Calculated properties

Calculations on C9H8N2S (No. 78) with r2SCAN+rVV10 yield an electrons per atom (filled shells, C 2p) of 2.8, a band centre from the valence band top (filled shells, C 2p) of -5.33 eV, an electrons per atom (filled shells, H 1s) of 0.6, a band centre from the valence band top (filled shells, H 1s) of -6.89 eV, an electrons per atom (filled shells, N 2p) of 3.9 and a band centre from the valence band top (filled shells, N 2p) of -5.37 eV.
With r2SCAN, we obtain for Pd8Au2Te (C2/m) an electrons per atom (filled shells, Te 5p) of 3.7 and a band centre from the Fermi level (filled shells, Te 5p) of -5.52 eV.